Rh<sub>2</sub>AlB<sub>2</sub> in I4/mmm | GGA-PBEsol | phonon-limited resistivity at 300 K 35.7 μΩ cm
YNiZn<sub>4</sub> in P-6m2 | PBEsol+DMFT | calculated band gap 0.00 eV
TaWPd<sub>6</sub> in Cmmm | WC (remark: doubtful: it includes the strain energy of another functional's geometry) | energy of mixing from TaPd3 and WPd3 in the I4/mmm structure -5.539 meV/atom
TiNbC2 in P-6m2 | r²SCAN | density of states within about 0.2 eV of the Fermi level 0.269 states/eV per atom | mean Fermi velocity 6.296 10⁵ m/s
KLaTi<sub>2</sub>O<sub>6</sub> in C2/m, uniaxial strain ε = +1% along [010] | GGA-PBEsol | volume 16.7 Å³/atom
Co<sub>3</sub>Ir<sub>3</sub>Ni<sub>2</sub>Si<sub>4</sub> in I-42m | PET-OMat-S (machine-learned potential) | energy of formation -0.36 eV/atom
GaAl2N3 in P63mc, +1% biaxial strain in the (0001) plane | r²SCAN | strain normal to the (0001) plane -0.509 %
MgAs<sub>2</sub>O<sub>6</sub> in P-31m | LDA | hole mass (harmonic mean over directions) 2.836 m_e